β-PbF2(111), ligand transfer F* + HCl → Cl* + HF, which hands Cl to a top Pb atom (originally bonded to 7 F), 1.35 nm² cell
functional: ωB97M-V//r2SCAN+rVV10
remark: not checked against measurements; may include a rearrangement of the surface; other bonds change too
reaction energy from the separated reactants to the separated products: -0.44 eV

InGaZnO$_{4}$ (amorphous, 6.9 surface OH per nm²), Cl atom (in AlCl; bonded to Al; accepting an H bond from O) of the adsorbed product of the step O-H* + O-AlCl2* → (O)2AlCl* + HCl (earlier: AlCl3 monomer binds at O-H and loses Cl as HCl), θ = 0.86 nm⁻²
functional: HSE06 ΔSCF on r2SCAN+rVV10 geometries
remark: its lab check passed, but had no case like this; one small patch, and a learned potential made the glass; the surface is metastable, as it has a lower form; the product may have lower forms
Cl 2p3/2 binding energy (referenced to the vacuum level of the adsorbate-free surface, calibrated to one measured line): 203.36 eV

amorphous oxide of Ga and Zn in the atomic ratio 2:1, O atom (neighbours Ga at 1.84 Å (which has 3 O), Zn at 1.88 Å (3 O), Zn at 1.97 Å (4 O); 2.92 Å from the defect) at an O vacancy holding one H (charge 0; as H on metal; the missing O was bonded to 3 Ga; nearest metals Ga at 2.2 Å, Ga at 2.3 Å, Ga at 2.4 Å, Ga at 2.7 Å and Zn at 3.0 Å)
functional: HSE06 on r2SCAN geometries
remark: a learned potential made the glass; this form is never the stable one in HSE06
l = 0 component of the spin population in the atom's PAW augmentation sphere: 0.007 electrons
p component of the local spin magnetization in the PAW sphere: 0.078 electrons

the aqueous equilibrium [Rh(NH3)5(H2O)]³⁺ + NH3 ⇌ [Rh(NH3)6]³⁺ + H2O
functional: ωB97M-V/C-PCM//B3LYP-D4 with no outer waters
remark: the same calculation in ωB97M-V/SMD missed its lab check
log K for binding at 25 °C: 10.0

reaction Ir(C2H4)2(Cp)* → Ir(C2H4)2* + (Cp)* on Ir(111) precovered with 1.2 (Cp) per nm², in-plane cell area 1.61 nm²
functional: RPBE//rev-vdW-DF2
remark: the clean surface's value is doubtful; DFT didn't follow the whole path; it binds differently on the clean surface
ΔE$_{TS}$ relative to the clean surface (gas-phase reference for both): 0.96 eV

hydrolysis TS of the Zr-O bond in the ZrO$_{2}$ cluster model ZrF$_{3}$-OZr(OH)$_{3}$, solvated in water, 3 further explicit waters, in pure water, hydrolysis; at this point: Zr-O breaks
functional: B3LYP-D4/C-PCM
length of the Zr–O bond to the leaving group: 3.239 Å
imaginary-mode frequency ν$_{i}$ (magnitude): 75 cm⁻¹

diamond cubic elemental silicon, Na$_{\mathrm{i}}$-Au$_{\mathrm{Si}}$ complex, charge -1, spin 1/2, about C1 symmetry, nucleus: Si with 4 Si at 2.35 to 2.36 Å, 3.83 Å from the atom with the most spin
functional: DD-PBE0 on HSE06 geometries
atomic spin population (Voronoi partitioning): 0.027 electrons

Ru (ruthenium) [#194], defect pair of molybdenum and off-center fluorine, each replacing one ruthenium atom,, 96-site supercell, 2.08 Å apart, on lattice sites 2.65 Å apart, sharing 2 host neighbours, F beside 2 Ru
functional: RPBE on rescaled r2SCAN geometries
remark: the same calculation in r2SCAN missed its lab check on indium's pairs in Cu and Ag; may include binding to the vacancy beside F; the interaction reaches far, so further shells and periodic images may matter
E$_{b}$ (positive if bound): 0.410 eV

reaction MoHCp(CO)3* → MoH(cyclo[CCHCHCHCH])(CO)3* + H* on Mo(110) precovered with 9.1 CO per nm², in-plane cell area 1.75 nm²
functional: harmonic transition-state theory on rev-vdW-DF2
remark: this method missed its lab check on clean surfaces' barriers; the barrier may be too high, as the path starts above the reactants' lowest state; a lower path, on which other bonds change too, may exist; any barrier to entering the layer is left out; may be too fast, as any rise to the separated fragments isn't counted
log10(s$_{r}$) at 300 °C, with s$_{r}$ the reactive sticking coefficient without blocking by the layer: 0.0

amorphous Ga-Zn oxide (Ga:Zn = 1:2), Zn atom (with a share of the trapped electrons; neighbours O at 2.00, 2.13 and 2.19 Å; nearest metal Ga at 2.70 Å; 1.56 Å from the defect) at an O vacancy (charge 0; the missing O was bonded to 1 Ga and 2 Zn; nearest metals Zn at 1.6 Å, Zn at 1.6 Å, Ga at 1.6 Å, Zn at 3.3 Å and Zn at 3.4 Å)
functional: HSE06 ΔSCF on r2SCAN geometries
remark: not checked against measurements; a learned potential made the glass
Zn 2p chemical shift in binding energy, referenced to the average of all Zn sites in the defect-free film: 0.51 eV

aqueous cleavage of the Ti-N bond of Ti(OH)3-NHTi(OH)3 (a cluster model of the oxidised surface of a nitride of Ti) by oxalic acid, 1 M etchant, 3 more waters treated explicitly, bond from the metal to the incoming group forms first
functional: r2SCAN-D4/SMD//B3LYP-D4
remark: this method missed its lab check; includes the metal's uptake of water; the metal may hold too few waters; forms with a further bridge, which can be much lower, were left out
Gibbs free energy of the product complex relative to the separated reactants at 25 °C: -165.9 kJ/mol

non-crystalline In–Ga–Zn oxide with [In]:[Ga]:[Zn] = 3:2:1, O atom (of a hydroxyl; neighbours Ga at 1.90 Å (which has 4 O), In at 2.21 Å (6 O); H at 0.976 Å; 0.98 Å from the defect) at interstitial H (charge +1; as a hydroxyl; nearest metals Ga at 2.4 Å, Ga at 2.7 Å, In at 2.8 Å, Ga at 3.1 Å and Ga at 3.4 Å)
functional: r2SCAN with a full core hole
remark: such values missed their lab check; a learned potential made the glass
shift in the O K-edge absorption threshold with respect to the same atom without the defect: 1.71 eV
centre-of-gravity shift of the O K-edge absorption spectrum with respect to the same atom in the defect-free cell: 0.50 eV

H adatom on Ni/Si-terminated NiSi(111) pre-dosed with CH$_{2}$CHCH$_{2}$ at 1.7 nm⁻², in-plane cell area 1.16 nm²
functional: rev-vdW-DF2
remark: this method missed its lab check on clean surfaces
ΔE$_{form}$, H$_{2}$(g) reference: -0.60 eV
adsorption energy difference from the bare surface (positive if weaker): 0.01 eV

gaseous Zr(NMe2)3(OSiH3), name: tris(dimethylamido)(siloxo)zirconium
functional: binary-encounter-Bethe (BEB) theory on Hartree-Fock orbitals with an ωB97M-V threshold
remark: not checked against measurements
Maxwellian EII rate coefficient at kT_e = 2 eV: 1.2e-15 m³/s
Maxwellian EII rate coefficient at kT_e = 3 eV: 7.6e-15 m³/s
Maxwellian EII rate coefficient at kT_e = 5 eV: 4.4e-14 m³/s
Maxwellian EII rate coefficient at kT_e = 10 eV: 2.2e-13 m³/s

thermal ALD of CuAl on Al/Cu-terminated η2-CuAl(001) (axes b < c < a) from Cu(P(CH3)3)(acac), then AlCl3, then H2, doses: 10 Pa for 2 s then 100 Pa for 10 s then 100 Pa for 10 s, with 5 s purges, acac: acetylacetonate
functional: a mean-field microkinetic model on RPBE//rev-vdW-DF2 (worse than guessing on published processes)
remark: this model missed its lab check; growth from the precursor alone may be false; the model has no sink for the precursor's carbon, so any that stays limits growth; saturation is unsure, as dense layers rebuild the surface; no growth of CuAl; that may be false, as this functional puts deposition too far uphill
net Al atom uptake per ALD cycle at 400 °C: -0.061 atoms/nm²
net Cu atom uptake per ALD cycle at 400 °C: -0.061 atoms/nm²

N vacancy near the interface of SiO$_{2}$ on polar GaN surfaces, 5.9 Å into the GaN from interface 2, the N face, (000-1), of GaN against SiO2, total charge +1, reaction: the N vacancy + H2 → 2 H on its cations
functional: HSE06 + transition-state theory with a kT/h prefactor
remark: one path at one site in one model; the H2 is bound to the site; not checked against measurements
zero-point-corrected log10 of the reverse reaction rate in s⁻¹ at 125 °C: -10.6
zero-point-corrected log10 of the reverse reaction rate in s⁻¹ at 400 °C: -0.7

α-cristobalite SiO$_{2}$(101) with a single-silanol density of 4.9 nm⁻², reaction O-B(OMe)2* + H2O → O-B(OH)(OMe)* + MeOH (co-reactant's ligand exchange; following O-H* + B(OMe)3 → O-B(OMe)2* + MeOH; the grafted B is bonded to one O of the surface), in-plane supercell area of 1.63 nm²
functional: HSE06-D3(BJ)//r2SCAN+rVV10 with a CCSD(T) cluster correction
remark: r2SCAN+rVV10 missed its lab check on barriers; a higher saddle may lie on the way
E$_{a}$ (from the adsorbed state): 1.02 eV
transition state energy E$_{TS}$ referenced to the non-interacting reactants: 0.28 eV
back-reaction barrier from the surface-bound products: 0.68 eV
overall barrier E$_{b}$ (biggest climb from any state to a downstream state, up to and including desorption): 1.09 eV

aqueous-phase hydrolysis of the Si-O linkage by H$_{3}$O⁺ in the SiF$_{3}$-OSiH$_{3}$ cluster representing SiO$_{2}$, no added explicit waters, c(etchant) = 1 mol dm⁻³, via an associative pathway
functional: ωB97M-V/C-PCM//B3LYP-D4
remark: this method missed its lab check; the change with temperature is unreliable; with so few waters the barrier may be far off
log₁₀(k$_{TST}$/s⁻¹) per bond (80 °C, [etchant] = 1 M): -2.9
log₁₀(k$_{TST}$/s⁻¹) per bond (160 °C, [etchant] = 1 M): -1.1

unsupported (110) nanosheet comprising 8 cationic layers of orthorhombic Pca21-HfO$_{2}$, biaxially strained by +3%, bare surfaces, polar axis [001]
functional: r2SCAN+rVV10
remark: not checked against measurements; it may have no barrier to the lower form; only metastable
γ$_{surf}$ (mean of both faces, relative to the equally strained crystal): 1.90 J/m^2
ΔE vs. unstrained bulk m-phase (P21/c): 698.8 meV per cation
E − E$_{min}$ (E$_{min}$: lowest energy found for this film): 16 meV per cation
absolute vacuum-level difference between the two surfaces: 0.00 eV

MgF$_{2}$ (110), reaction Mg* + 2 F* + CH3COOH(g) → Mg vacancy + MgF(CH3COO)(g) + HF(g) at a top Mg atom (originally bonded to 5 F), surface area of 1.58 nm² per cell
functional: RPBE//r2SCAN+rVV10
remark: r2SCAN+rVV10 missed its lab check on which materials etch
overall reaction energy per atom removed: 4.02 eV

an As vacancy near the interface of Al2O3 on Ga-terminated GaAs(001), 1.7 Å into the GaAs from interface 1, the upper cation-terminated (001) face of GaAs against Al2O3
functional: HISS
remark: one site in one model; shallow levels aren't counted; the defect moves or rebonds away from this site; includes a wider rearrangement of the stack
q(E$_{F}$ = E$_{VBM}$), GaAs: 3 e
q (E$_{F}$ at GaAs CBM): -3 e

one Pd adatom on pseudomorphic 2 ML Pd/W(110)
functional: r2SCAN+rVV10
remark: the added element's arrangement is assumed
nearest-neighbour distance to Pd at the preferred adsorption site: 2.57 Å
adsorption height at the most stable site, measured from the clean surface's topmost atom: 1.69 Å
Bader charge at the most stable site: 0.01 e
abs(m$_{s}$) of the adatom from Hirshfeld partitioning, lowest-energy adsorption site: 0.00 Bohr magnetons

bare tetragonal SrTiO3(001), SrO-ended, ordered monolayer of the thiol C12H26S (R-SH → RS* + H*, R = dodecyl, H* on a surface anion), surface density 4.95 molecules per nm², 3 in each cell
functional: r2SCAN+rVV10 on rev-vdW-DF2 geometries
remark: not checked against measurements; protons moved, so the layer isn't quite the equation's product
average reaction energy per adsorbate (uncoated surface and gas as reference, negative = favourable): -2.22 eV

hafnon (hafnium(IV) silicate), Sb$_{\mathrm{Hf}}$, net magnetization 1 μB (q = -4), 0 μB (q = -5)
functional: DFT-r2SCAN
remark: one charge is never the lowest (negative U); it has rearranged away from the named sites; an unsure charge correction; such energies were too low in their lab check
vertical absorption energy for exciting an electron from the defect at charge -5 to the conduction band: 1.62 eV
vertical emission energy for radiative hole capture at charge state -5: 4.37 eV

first intermediate in the aqueous cleavage of the Ta-N bond of TaO(OH)2-NHTaO(OH)2 (a cluster model of the oxidised surface of a nitride of Ta) by HF2⁻, 3 further explicit waters, etchant at 1 mol/L, a path on which the metal first binds the new group; at this point: with the bond whole and a new group other than water on the metal
functional: ωB97M-V/SMD//B3LYP-D4
Wiberg bond order between the central Ta and the leaving N: 0.44
IAO partial charge of the central Ta: 2.00 e
IAO partial charge of the leaving nitrogen atom: -0.96 e
Wiberg bond index of the newly formed Ta–F bond: 0.54

the reaction Ti(CH3)* → Ti* + CH3* on Si/Ti-terminated Ti5Si3(0001)
functional: r2SCAN+rVV10//rev-vdW-DF2
remark: this method puts whole depositions too far uphill; run without spin, with rev-vdW-DF2's change with spin added; the program warned about an electronic state
reaction energy with each species adsorbed separately: -0.54 eV

α-Al$_{2}$O$_{3}$(0001) bearing 15.3 bridging OH per nm² (hydroxylated), reaction O-BCl2* + H2O → O-BCl(OH)* + HCl (co-reactant's ligand exchange; following O-H* + BCl3 → O-BCl2* + HCl; the grafted B is bonded to one O of the surface), in-plane supercell area of 1.37 nm²
functional: RPBE//r2SCAN+rVV10
remark: r2SCAN+rVV10 missed its lab check on barriers; a lower path may exist
E$_{a}$ (from the adsorbed state): 0.64 eV
transition state energy E$_{TS}$ referenced to the non-interacting reactants: 0.38 eV
back-reaction barrier from the surface-bound products: 0.96 eV
overall barrier E$_{b}$ (biggest climb from any state to a downstream state, up to and including desorption): 0.64 eV

a-C:H (36% H) containing one added Ni atom, total charge 0, sample mean over the set of cells
functional: PBEsol on r2SCAN geometries
remark: not checked against measurements; the glass is a bond-switching model; a lower path may be missing
diffusion barrier for 10 Å of travel starting at the global-minimum site: 2.63 eV

reaction ZnCl$_{2}$(g) + Si$_{2}$Cl$_{6}$(g) → Zn(SiCl$_{3}$)Cl(g) + SiCl$_{4}$(g)
functional: transition-state theory with Eckart tunneling on ωB97M-V//ωB97X-D3(BJ)
remark: not checked against measurements
log10 of the reaction efficiency k/k$_{coll}$ at 100 °C in the high-pressure limit: -25.8
log10 of the reaction efficiency k/k$_{coll}$ at 200 °C in the high-pressure limit: -21.3
log10 of the reaction efficiency k/k$_{coll}$ at 300 °C in the high-pressure limit: -18.4
log10 of the reaction efficiency k/k$_{coll}$ at 400 °C in the high-pressure limit: -16.3

non-crystalline In–Ga–Zn oxide with [In]:[Ga]:[Zn] = 1:4:1, O atom (bonded to 3 Ga and 1 Zn; 3.95 Å from the defect) at interstitial H (charge +1; as a hydroxyl; nearest metals Ga at 2.4 Å, Zn at 2.5 Å, In at 2.6 Å, In at 2.8 Å and Zn at 3.4 Å)
functional: DFT-r2SCAN
remark: such values missed their lab check; a learned potential made the glass
oxygen-17 quadrupolar coupling C_Q: 3.44 MHz
EFG asymmetry parameter η: 0.58

VN (vanadium(III) nitride) [#187], Sc$_{\mathrm{V}}$
functional: DFT-r2SCAN
net Bader charge of scandium: 1.64 e
local magnetic moment on Sc: 0.13 Bohr magnetons
defect relaxation volume: 5.6 Å^3
nearest Sc–N separation: 2.13 Å
nearest Sc–V separation: 2.65 Å

non-crystalline In–Ga–Zn oxide with [In]:[Ga]:[Zn] = 4:1:1, O atom (bonded to 3 In; 3.95 Å from the defect) at interstitial H (charge -1; as H on metal; nearest metals Zn at 1.7 Å, In at 1.8 Å, Ga at 2.8 Å, In at 3.3 Å and In at 3.4 Å)
functional: HSE06 on r2SCAN geometries
remark: such values missed their lab check; a learned potential made the glass; usually not the lowest form at this charge
oxygen-17 quadrupolar coupling C_Q: 6.22 MHz